Simulation summary

| Formula | System | Method | Result |
|---|---|---|---|
| protolysis reaction HfI4(g) + (CH3)2NNH2(g) → Hf(CH3N(CH3)NH)I3(g) + HI(g) | - | ωB97X-D3(BJ) | reaction entropy ΔS_r (298 K, 1 bar) -15.9 J/(mol K); zero-point energy difference (products minus reactants) -14.5 kJ mol⁻¹ |
| the gas-phase reaction Hf(CH3O)3Cp + B(OH)(OSiH3)2 → Hf(OB(OSiH3)2)(CH3O)2Cp + CH3OH | second reactant: a molecular model of boron's hydroxyl; surface modeled: silica | ωB97X-D3(BJ) | reaction entropy ΔS_r (298 K, 1 bar) -29.5 J/(mol K) |